| compound | symmetry | case | functional | remark | result |
|---|---|---|---|---|---|
| tetragonal Cu₂AgCl₄ | P4̄2m | neutral point defect V_Cu, 28-site supercell | vdW-DF | doubtful: the smearing may have much effect on the result | spin polarisation near the Fermi level -2.82 %; net spin moment of the cell 0.440 μB; largest spin moment on one atom 0.038 μB |
| orthorhombic Ru₆WTi₅ (001) surface | Immm | 6.5 Å thick film | DFT-LDA | - | work function 4.4 eV |
| Sr2Sn2ZnCdSb4 | Cm | - | r²SCAN | - | formation energy -0.5 eV per atom |
| tetragonal Al₂Ag₂Sr | P4/nmm | - | r²SCAN | - | formation energy -0.3 eV per atom |
| dihafnium silicide | - | (101̄0) thin film, approximately 12 Å thick, with Ti on the outermost Hf sites | HSE12s | - | density of states within about 0.2 eV of the Fermi level 0.455 states/eV per atom; spin polarisation near the Fermi level -21.50 %; largest spin moment on one atom 1.374 μB |
| orthorhombic InMg₅ (100) surface | Amm2 | 8.1 Å thick film | r²SCAN | - | theoretical band gap 0.0 eV |
| monoclinic BiK₄Sb₃S₄Se₄ | Cm | - | evGW0@PBEsol | - | theoretical band gap 1.5 eV |
| MgCu2SiS2TeSe | Cm | - | r²SCAN | - | elastic Debye temperature 302.5 K |